With PBEsol + Boltzmann transport with a constant mean free path, we obtain for nickel sulfide (Ni3S2) (R32, No. 155) (at the r2SCAN equilibrium geometry) (remark: the same calculation in r2SCAN missed its lab check) an apparent carrier density from the size of the mean Hall coefficient at 295 K of 6.08 ×10²² cm⁻³ and a Hall mobility at 295 K per nm of mean free path of 0.538 cm²/(V s).
Calculations on polar orthorhombic (Pca21) Hf0.5Zr0.5O2 with La on 6.25% of the cation sites and compensating vacancies on 1.56% of the O sites ((111) film at -3% biaxial strain, one quasi-random Hf15Zr15La2O63 cell, single domain, axis 1 the long one and 3 along the polarization as counted from fluorite) with LDA (remark: not checked against measurements) yield a piezoelectric constant e33 of -2.76 C/m², a piezoelectric constant e31 of -0.09 C/m², a piezoelectric constant e32 of -2.29 C/m², a piezoelectric constant e15 of 0.16 C/m² and a piezoelectric constant e24 of 0.98 C/m².
With RPBE//rev-vdW-DF2, we obtain for Cp adsorbed on Ni/Si-terminated NiSi(111) (remark: the same calculation in rev-vdW-DF2 missed its lab check) a formation energy (against CH4(g) and H2(g)) of 5.93 eV.
Calculations on wurtzite AlN with Mg on 25% of the cation sites and Ta on 12.5% of the cation sites ((0001) film at +2% biaxial strain, one quasi-random Al30Mg12Ta6N48 cell) with r2SCAN+rVV10 (remark: not checked against measurements) yield a lattice constant a of 3.282 Å and a lattice constant c of 4.940 Å.
Calculations on V_O in a-In-Ga-Zn-O (In:Ga:Zn = 3:1:2) (N = 168 atoms, sample 6) with DD-PBE0 + transition-state theory with r2SCAN prefactors (remark: a learned potential made the glass; not checked against measurements; corrected for the glass's own relaxation; a lower path may be missing) yield a log10 of the defect's diffusivity in cm²/s (at 200 °C, Fermi level at the conduction band minimum, with trapping at charge 0) of -16.5.
With optB88-vdW//rev-vdW-DF2, we obtain for HN(CH3)2 ligand loss, Hf(HN(CH3)2)(NH2)* → Hf(NH2)* + HN(CH3)2*, on the Hf/N-terminated (100) face of HfN (remark: this method puts whole depositions too far uphill; the program warned about an electronic state) a reaction energy (each species adsorbed separately) of 0.06 eV.
Calculations on tantalum nitride (TaN) (P-6m2, No. 187) (WC-type, [0001] tension under a constant hydrostatic pressure of 8 GPa, other stress components relaxed, stress and strain relative to the hydrostatic state) with r2SCAN yield a strain enthalpy (at 1% tensile strain) of 2.7 meV/atom, a strain enthalpy (at 2.5% tensile strain) of 16.7 meV/atom, a strain enthalpy (at 5% tensile strain) of 64.3 meV/atom, a strain enthalpy (at 7.5% tensile strain) of 139.3 meV/atom, a strain enthalpy (at 10% tensile strain) of 238.6 meV/atom and a strain enthalpy (at 12.5% tensile strain) of 359.3 meV/atom.
With r2SCAN+rVV10, we obtain for ferroelectric orthorhombic (Pca2_1) Hf0.5Zr0.5O2(001) sandwiched between short-circuited Co-terminated CoSi2(001) electrodes (single-domain ordered alloy with 8 cation layers, abrupt contacts to fluorite-type CoSi2 strained to the film's lattice, zero of polarization at cubic fluorite) (remark: not checked against measurements; the electrode is strained by up to 5.1%) an out-of-plane zero-field polarization of the structure in the film's middle (counted from cubic fluorite) of 68.6 μC/cm², an electric displacement field in the film's middle of 71.8 μC/cm² and an out-of-plane strain in the film's middle (relative to the bulk at the same in-plane lattice) of -0.5 %.